Calculated properties

crystal  symmetry  case  theory  result
wurtzite AlN  P63mc, no. 186  (Ca_{Al} + Ca_{Al}) complex, charge 0, spin 1, about C1 symmetry, nucleus: Ca with 5 N at 2.16 to 2.70 Å, part of the defect, 2.27 Å from the atom with the most spin  r²SCAN on HSE06 geometries  quadrupole coupling eQVzz/h of ⁴³Ca 3.36 MHz; net spin on the atom (in its Voronoi cell) 0.050 electrons
monoclinic Ga2O3  -  (Ca_{Ga} + N_{O}) complex, charge +3, spin 1/2, on the O site with 3 Ga at a mean 1.91 Å and the Ga site with 6 O at a mean 2.00 Å, about C1 symmetry, nucleus: Ca with 5 O at 2.13 to 2.33 Å, part of the defect, 3.39 Å from the atom with the most spin  HSE06  quadrupole coupling eQVzz/h of ⁴³Ca -8.44 MHz; field-gradient asymmetry η 0.37; net spin on the atom (in its Voronoi cell) 0.003 electrons